First-principles data

bare Co(0001), ordered monolayer of the phosphonic acid C8H19O3P (R-PO(OH)2 → RPO3H* + ½ H2, R = octyl), 3.17 molecules per nm², 1 per cell
functional: optB88-vdW on rev-vdW-DF2 geometries
remark: not checked against measurements; uncertain by about 0.2 μB
change in the ferromagnetic slab's spin moment on coating: 0.1 μB per molecule